First-principles data

formula; symmetry; case; method; result; experiment
Ag2CO3; P2_1/m, No. 11; -; GGA-PBEsol; softest optical mode frequency at q = 0 (negative if unstable) 17.29 cm^-1; -
InGaPAs; Pmm2, No. 25; +2.4% uniaxial strain along [010]; GGA-PBE; softest optical mode frequency at q = 0 (negative if unstable) 64.50 cm^-1; -
Ba2ScBiO6; P4/mmm, No. 123; -; GGA-PBE; softest optical mode frequency at q = 0 (negative if unstable) 76.43 cm^-1; -
Mo3Co; Cmmm, No. 65; -; SevenNet-l3i5 (machine-learned potential); softest optical mode frequency at q = 0 (negative if unstable) 77.61 cm^-1; -
2H-ScCuO2; P63/mmc; -; r²SCAN; "softest optical mode frequency at q = 0 (negative if unstable) 54.55 cm^-1; average electronic part of the relative permittivity 5.503; n∞ (orientational average) 2.346; birefringence (ne − no) -0.188"; -
Cd3Zn3TeS2Se3; P31m, No. 157; -; PET-OMat-S (machine-learned potential); softest optical mode frequency at q = 0 (negative if unstable) 41.86 cm^-1; -
AlGe2TaO6; Fm-3m, No. 225; -; MACE-MPA-0 (machine-learned potential); softest optical mode frequency at q = 0 (negative if unstable) -234.4 cm^-1; -
InSb; Pa-3; -; CHGNet 0.3.0 (machine-learned potential); softest optical mode frequency at q = 0 (negative if unstable) 25.13 cm^-1; -
wurtzite BP; -; -; GGA-PBEsol; "softest optical mode frequency at q = 0 (negative if unstable) 209.6 cm^-1; average electronic part of the relative permittivity 9.261"; BP (zincblende, F-43m): electronic permittivity 8.6
CaPb3; Pm-3m, No. 221; -; SevenNet-0 (machine-learned potential); softest optical mode frequency at q = 0 (negative if unstable) 35.85 cm^-1; -
1T-PtSe2; -; -; PBE+D3(BJ); softest optical mode frequency at q = 0 (negative if unstable) 159.7 cm^-1; -
NaCuSe; P4/nmm, No. 129; +2.4% biaxial strain in the (110) plane; PBE+D3(BJ)+U; softest optical mode frequency at q = 0 (negative if unstable) 63.42 cm^-1; -
CsGeBrI2; P4/mmm, No. 123; on the lattice of CsGeClI2; GGA-PBEsol; softest optical mode frequency at q = 0 (negative if unstable) -70.66 cm^-1; -
ordered CuCl0.25I0.75; Cm, No. 8; -; PET-MAD-S 1.6 (machine-learned potential); softest optical mode frequency at q = 0 (negative if unstable) 29.58 cm^-1; -
A15 Ta3Au; -; -; EAM (force field); softest optical mode frequency at q = 0 (negative if unstable) 64.41 cm^-1; -
SrScZnTaO6; F-43m, No. 216; -; MACE-MPA-0 (machine-learned potential); softest optical mode frequency at q = 0 (negative if unstable) -326.2 cm^-1; -